orthorhombic HfTiO4 in Pmmm, No. 47, uniaxially strained by -1.2% along [100] by DFT (PBEsol) (remark: doubtful) -> effective mass of electrons 0.94 m0
cubic perovskite CsMgF3 by HSE06 hybrid DFT -> calculated smallest direct gap 9.000 eV
As2Se3, two-dimensional structure, uniaxial strain εxx = -1.6%, x ∥ shortest lattice vector by DFT (PBEsol) -> resulting in-plane strain in the transverse direction 0.397 %
AlTaO4 in C2/m, -3% biaxial strain in the (001) plane, other dimensions held by DFT (PBEsol) -> effective mass of electrons 1.07 m0
monoclinic HfWO5 in C2/m, No. 12, Cm-ordered, unlike-pair fraction 71% by r2SCAN meta-GGA (remark: doubtful: it includes the strain energy of another functional's geometry) -> heat of formation -2.88 eV/atom
tetragonal LiNaO2 in P4/mmm, No. 123 by SevenNet-0 (machine-learned potential) -> heat of formation -0.77 eV/atom
trigonal Sc5AlN6 in P31m, No. 157, at the lattice parameters of Ga5AlN6 by HSE03 -> calculated smallest direct gap 4.171 eV
orthorhombic KNbO3 in Amm2, No. 38, applied [100]–[010] shear of +2.25% by DFT (PBEsol) -> lowest optical-branch frequency at the BZ center (negative for an imaginary mode) -50.05 1/cm, mean clamped-ion dielectric constant 5.582, directionally averaged long-wavelength refractive index 2.363; vs measured: unstrained KNbO3 (Amm2): electronic permittivity 4.5 (single crystal, at 1060 nm, square of refractive index at 1.06 um), refractive index 2.2 (single crystal, at 633 nm)
orthorhombic MgCuH3F in Amm2, No. 38 by DFT (PBEsol) -> density of states within about 0.2 eV of the Fermi energy 0.085 states/eV per atom, G_VRH 14.51 GPa, Young's modulus (Voigt–Reuss–Hill average) 38.68 GPa
tetragonal Hg3CdS2Te2 in P4/mmm, No. 123, external pressure of 1.5 GPa by DFT-LDA -> density of states within about 0.2 eV of the Fermi energy 0.411 states/eV per atom
tetragonal K2ZrWO6 in P4/mmm, No. 123, applied [110]–[001] shear of +1.5% by DFT (PBEsol) -> density of states within about 0.2 eV of the Fermi energy 0.097 states/eV per atom, E_strain 0.699 meV atom⁻¹, τ 1.134 GPa
trigonal GaAlN2 in P3m1, No. 156 by DFT-LDA -> unit-cell edge length a 3.125 Å, unit cell dimension c 10.11 Å, ρ 4.844 g/cm^3, avg. NN distance rNN 1.899 Å
tetragonal ScHfCu2 in P4/mmm, No. 123, uniaxial strain ∥ [100]: +1%, transverse dimensions constant by MACE-MPA-0 (machine-learned potential) -> E_strain 0.722 meV atom⁻¹, uniaxial tensile stress (negative in compression) 1.339 GPa
monoclinic Ag2Cu3AuSn2 in Pm, No. 6 by DFT-LDA -> shortest bond length from Cu to its first coordination sphere 2.670 Å, maximum distance from Cu to its first-shell neighbors 2.970 Å
cubic MnCoS in F-43m, No. 216 by DFT (PBEsol) -> single-crystal elastic constant C12 146.5 GPa, single-crystal elastic constant C44 16.93 GPa, max. atomic spin moment ms 3.296 μB, Poisson's ratio from the Hill-averaged bulk and shear moduli 0.443, aggregate compressional wave velocity VP 5.434 km/s, polycrystalline shear wave velocity 1.735 km/s
Ir4In5Ga3 in P-43m by AM05 (remark: doubtful) -> density of states within about 0.4 eV of the Fermi energy 0.465 states/eV per atom